Simulation summary

| compound | symmetry | method | remark | result | expt. |
|---|---|---|---|---|---|
| Sr3LaAl8Th4O24(11-20) surface | R32 | r²SCAN+U | - | surface energy per unit area 1.33 J/m² | - |
| Mo2GaB2 | I-4m2 | r2SCAN meta-GGA | - | E_f -0.39 eV/atom | - |
| ordered Ge0.25Si0.75 | P-3m1 | r2SCAN meta-GGA | - | total magnetic moment per atom 0.00 μB per atom | - |
| Sr9Bi2Te6 | P-31m | r²SCAN+rVV10 | - | E_f -1.69 eV/atom | - |
| Ba2AlNbO6 | Pmc21 | r2SCAN meta-GGA | - | total magnetic moment per atom 0.00 μB per atom | - |
| LiBeSnPN4 | Pc | r2SCAN meta-GGA | - | incompressibility 160 GPa | - |
| KSc5Ir4Au2 | P4/mmm | DFT (PBEsol) | - | incompressibility 110 GPa | - |
| cubic GaAs | - | DD-RSH-CAM with spin-orbit coupling | - | computed band gap Eg 1.42 eV | band gap = 1.43 eV (bulk) |
| Li2Cr2O7 | P-1 | r²SCAN+rVV10 | - | G 22 GPa; E 56 GPa | - |
| PbS2 | I4/mcm | r²SCAN+rVV10 | without spin-orbit coupling | computed band gap Eg 0.18 eV | - |
| Zn2AsCl | P41212 | r²SCAN+rVV10 | - | atomic volume 24.9 Å^3/atom | - |
| Ra2MgH2S2 | I4/mmm | HSE06 hybrid DFT | - | computed lowest direct bandgap 3.83 eV; computed band gap with SOC 3.50 eV; density 5.54 g cm⁻³; energy relative to competing phases 10 meV per atom | - |